Computed values

According to GGA-PBEsol, a (0 0 1)-oriented surface of monoclinic CoPtSi2 in P2_1 (thickness t = 14.4 Å) (remark: doubtful: it includes the strain energy of another functional's geometry) has a surface energy σ of 1.28 J m⁻². According to PET-MAD-S 1.6 (machine-learned potential), a (0 1 0)-oriented surface of monoclinic In5P3As2 in Cm (thickness t = 8.6 Å) has a surface energy σ of 0.65 J m⁻². At the GGA-PBEsol level, a (0 1 0)-oriented surface of orthorhombic SnSiO4 in Cmmm (thickness t = 12.9 Å) shows a surface energy σ of 1.24 J m⁻². According to WC, a (0 1 0)-oriented surface of orthorhombic SnGeO4 in Cmmm (thickness t = 6.6 Å) (remark: doubtful: it includes the strain energy of another functional's geometry) has a surface energy σ of 1.01 J m⁻².